ZnInGaTeSe3 (space group P1), at 600 K | r2SCAN+rVV10 | cubic forces at classical thermal displacements percent of harmonic 27 | four phonon percent of heat carrying phonons scattering 16 | tunnelling percent of conductivity 4
SrInAs (space group Pnma, no. 62) | r2SCAN+rVV10 | mean phonon frequency (Sr) 99 cm-1 | mean phonon frequency (In) 113 cm-1 | mean phonon frequency (As) 130 cm-1